Simulation summary

The (110) facet of NbV₂Mo (P4/mmm, no. 123) (slab thickness = 4.3 Å) was studied in r²SCAN+SOC, where its electron work function equals 4.5 eV.

Within PET-OMat-S+D3(BJ) (machine-learned potential), Mg₂Hg₄S₂Te₃Se (P1, no. 1) is found to have a transverse wave speed cT in a polycrystalline solid of 1.436 km s⁻¹ and a Debye temperature from elastic wave velocities of 155.3 K.

Within vdW-DF-cx, ordered Rb₀.₅K₂.₅P (P3m1, no. 156) is found to have a calculated minimum direct band gap of 0.352 eV.

A sheet of ordered HfS₀.₅Te₁.₅ (C2/m, no. 12) (layer count 1) was studied in HSE06+D3(BJ), where its electron affinity (EA) equals 4.7 eV.

Nb₅PdSe₈ (Pm, no. 6) (middle dopant pair) was studied in HISS (remark: doubtful: it includes the strain energy of another functional's geometry), where its E_int of the pair (< 0 for attraction) equals 0.468 eV.

Within SevenNet-0 (machine-learned potential), Ta₂NbVN₄ (P6̄m2, no. 187) is found to have a mean atomic volume of 11 A^3/atom.

Platinum replacing gold in Sr₈RhAu₂ (C2/m, no. 12) (1 of 6 replaced) was studied in OFR2 (remark: doubtful: it includes the strain energy of another functional's geometry), where its substitution energy E_sub equals -0.3 eV.

IrCu₆ (P1̄, no. 2) was studied in r2SCAN, where its calculated bandgap energy equals 0.0 eV.

A neutral native zinc interstitial in ordered Cd₀.₇₅Zn₀.₂₅Se₀.₅Te₀.₅ (Amm2, no. 38) (supercell of 32 atoms) was studied in HSE06, where its calculated largest energy gap near the Fermi level equals 0.770 eV and its calculated energy gap between occupied and unoccupied states equals 0.770 eV.

The (0001) facet of Fe₂Co₂Ge (R3̄m, no. 166) (slab thickness = 4.1 Å) was studied in WC, where its D(E) averaged from about 0.2 eV below to about 0.2 eV above EF equals 0.788 states/eV per atom, its spin polarisation of the electronic states near the Fermi level equals -11.33 % and its largest atomic spin magnetic moment equals 2.862 μB.

Within PET-OMat-S (machine-learned potential), Co₂Pt₄Ni₃ (C2/m, no. 12) is found to have a bulk modulus B0 of 193 GPa.

ordered InP₀.₆As₀.₄ (C2, no. 5) was studied in optB86b-vdW (remark: doubtful: it includes the strain energy of another functional's geometry), where its formation energy equals -0.2 eV per atom.